First-principles data

Crystal; Symmetry; Case; Functional; Remark; Result
Hf4CrN5; I4/m, no. 87; -; LAK; -; "density of electronic states g(E) within roughly 0.2 eV on either side of the Fermi level 0.303 states/eV per atom; spin polarisation in the vicinity of the Fermi level 17.19 %; highest spin magnetic moment among all atomic sites 2.997 Bohr magnetons"
Nb2Ru3Co3; P-4m2, no. 115; +1% axial strain in the [100] direction; PBE; -; density of electronic states g(E) within roughly 0.2 eV on either side of the Fermi level 1.061 states/eV per atom
TiV2; Fd-3m, no. 227; -1.5% axial strain in the [111] direction; rev-vdW-DF2; -; density of electronic states g(E) within roughly 0.2 eV on either side of the Fermi level 2.652 states/eV per atom
Ge2Ti2Te5; P-3m1, no. 164; -1% axial strain in the [11-20] direction; rev-vdW-DF2; -; "density of electronic states g(E) within roughly 0.2 eV on either side of the Fermi level 0.712 states/eV per atom; total energy per atom referenced to zero strain 0.421 meV per atom; uniaxial normal stress (compression negative) -0.583 GPa"
Mg2Zn; P-6m2, no. 187; -; PBE; -; density of electronic states g(E) within roughly 0.2 eV on either side of the Fermi level 0.371 states/eV per atom
PbBi5; P-62m, no. 189; P = 4.5 GPa; PBE+D3; doubtful; density of electronic states g(E) within roughly 0.2 eV on either side of the Fermi level 0.523 states/eV per atom
RuIr2Co2; I4/mmm, no. 139; -; r2SCAN+rVV10; -; "density of electronic states g(E) within roughly 0.2 eV on either side of the Fermi level 0.988 states/eV per atom; spin polarisation in the vicinity of the Fermi level -30.33 %; highest spin magnetic moment among all atomic sites 1.945 Bohr magnetons"
NiAs-type PdSb; -; P = 4 GPa; PBE; -; "density of electronic states g(E) within roughly 0.2 eV on either side of the Fermi level 0.461 states/eV per atom; average electron speed at the Fermi level 7.697 10⁵ m/s"